Calculated properties

DFT-HSE06 gives a Ge dangling bond (backed by two Si and one Ge) with added OH near the interface of SiO2 on relaxed Si0.5Ge0.5(001) (1.4 Å into the Si0.5Ge0.5 from interface 1) (remark: one site in one model; the site was built around H, so may be tight; a lower structure may be missing; its depth differs with its charge; not checked against measurements) a dissociation energy into the defect plus a free OH radical (positive if bound), charge 0 conserved of 3.41 eV, an OH dissociation energy to the free OH radical, Fermi level at the valence-band edge of Si0.5Ge0.5 of 3.38 eV, a ΔE_b (positive if bound) vs. free •OH, E_F = (E_VBM + E_CBM)/2 of Si0.5Ge0.5 of 3.41 eV and a ΔE_b (positive if bound) relative to a free OH radical for E_F = E_CBM(Si0.5Ge0.5) of 3.09 eV.
DFT-HSE06 gives a Ge dangling bond (backed by two Ge and one Si) with added OH near the interface of SiO2 on relaxed Si0.25Ge0.75(001) (0.5 Å into the Si0.25Ge0.75 from interface 2) (remark: one site in one model; the site was built around H, so may be tight; a lower structure may be missing; not checked against measurements) a dissociation energy into the defect plus a free OH radical (positive if bound), charge 0 conserved of 3.69 eV, an OH dissociation energy to the free OH radical, Fermi level at the valence-band edge of Si0.25Ge0.75 of 3.69 eV, a ΔE_b (positive if bound) vs. free •OH, E_F = (E_VBM + E_CBM)/2 of Si0.25Ge0.75 of 3.61 eV and a ΔE_b (positive if bound) relative to a free OH radical for E_F = E_CBM(Si0.25Ge0.75) of 3.20 eV.
DFT-r2SCAN gives a Ga dangling bond (backed by two As and one O) with added OH near the interface of Al2O3 on Ga-terminated GaAs(001) (in GaAs, 0.5 Å from the lower cation-terminated GaAs(001)/Al2O3 interface (no. 2)) (remark: one site in one model; the site was built around H, so may be tight; a lower structure may be missing; not checked against measurements) a dissociation energy into the defect plus a free OH radical (positive if bound), charge 0 conserved of 4.34 eV, an OH dissociation energy to the free OH radical, Fermi level at the valence-band edge of GaAs of 3.79 eV, a ΔE_b (positive if bound) vs. free •OH, E_F = (E_VBM + E_CBM)/2 of GaAs of 4.22 eV and a ΔE_b (positive if bound) relative to a free OH radical for E_F = E_CBM(GaAs) of 4.29 eV.